First-principles data

With r2SCAN+rVV10, we obtain for the band of the O-H stretch of hydrogen-bonded OH bonded to Si (the lower in wavenumber of 2 such; one mode per cell) at the reacting site after the step Ru(chd)(CO)3 → Ru(chd)(CO)2* + CO (chd = 1,3-cyclohexadiene) on α-cristobalite SiO2(101) surface with 4.9 single silanol groups per nm² (1.6 nm² cell) (remark: not checked against measurements; the product may have lower forms) an out-of-plane IR intensity per cell of 150 km/mol.